DFT results

1. h-BN (0001) surface: DD-RSH-CAM, with the vacuum from r²SCAN+rVV10 electron affinity by DD-RSH-CAM 0.44 eV, ionisation energy by DD-RSH-CAM at the most stable face 7.24 eV; vs experimental value: BN (cubic, F-43m): electron affinity -0.3 eV